DFT-r2SCAN predicts that Y3Mg3IrPt2 in P-62m has a lightness (L*) of 79, a CIELAB a* (+ red, − green) of 4, a colour coordinate b* of 9 and a C* value in CIELAB color space of 10.
DFT-r2SCAN predicts that Mg5PdSn in P4/mmm has a lightness (L*) of 79, a CIELAB a* (+ red, − green) of 0.00, a colour coordinate b* of -9 and a C* value in CIELAB color space of 9.
DFT-r2SCAN predicts that Y2Zn7In in P-4m2 has a lightness (L*) of 74, a CIELAB a* (+ red, − green) of 1, a colour coordinate b* of -1 and a C* value in CIELAB color space of 2.
DFT-r2SCAN gives Nb3Cu2N in P4132 a lightness (L*) of 79, a CIELAB a* (+ red, − green) of 2, a colour coordinate b* of -1 and a C* value in CIELAB color space of 2.
DFT-r2SCAN predicts that ScCoGe in P-62m has a lightness (L*) of 75, a CIELAB a* (+ red, − green) of 1, a colour coordinate b* of -2 and a C* value in CIELAB color space of 3.
DFT-r2SCAN gives Y2MgNi3Ge4 in P-4m2 a lightness (L*) of 73, a CIELAB a* (+ red, − green) of 0.00, a colour coordinate b* of 1 and a C* value in CIELAB color space of 1.
DFT-r2SCAN predicts that MgZn13 in Fm-3c has a lightness (L*) of 91, a CIELAB a* (+ red, − green) of -2, a colour coordinate b* of 1 and a C* value in CIELAB color space of 2.
r2SCAN+rVV10 gives Y4BiTe3 in Cmmm a lightness (L*) of 54, a CIELAB a* (+ red, − green) of -2, a colour coordinate b* of -8 and a C* value in CIELAB color space of 8.
DFT-r2SCAN predicts that Zr6Ge2Si in P-62m has a lightness (L*) of 78, a CIELAB a* (+ red, − green) of 3, a colour coordinate b* of 17 and a C* value in CIELAB color space of 17.
DFT-r2SCAN predicts that HfTi2AlC in P4/mmm has a lightness (L*) of 76, a CIELAB a* (+ red, − green) of 0.00, a colour coordinate b* of -4 and a C* value in CIELAB color space of 4.
DFT-r2SCAN gives ScHf3Pt4 in Pm a lightness (L*) of 75, a CIELAB a* (+ red, − green) of -2, a colour coordinate b* of 2 and a C* value in CIELAB color space of 3.
DFT-r2SCAN predicts that ZrNb3 in Immm has a lightness (L*) of 79, a CIELAB a* (+ red, − green) of 3, a colour coordinate b* of 2 and a C* value in CIELAB color space of 4.
DFT-r2SCAN predicts that Y2RuIr3Si4 in P-4m2 has a lightness (L*) of 74, a CIELAB a* (+ red, − green) of 2, a colour coordinate b* of 0.00 and a C* value in CIELAB color space of 2.
DFT-r2SCAN gives Sc5Ni4Ge4Si2 in Immm a lightness (L*) of 76, a CIELAB a* (+ red, − green) of 1, a colour coordinate b* of 3 and a C* value in CIELAB color space of 3.
r2SCAN+rVV10 gives CoIrTe4 in P2/m a lightness (L*) of 77, a CIELAB a* (+ red, − green) of -2, a colour coordinate b* of 2 and a C* value in CIELAB color space of 3.
DFT-r2SCAN predicts that Mg3Pd4Bi in R-3m has a lightness (L*) of 78, a CIELAB a* (+ red, − green) of 5, a colour coordinate b* of 6 and a C* value in CIELAB color space of 8.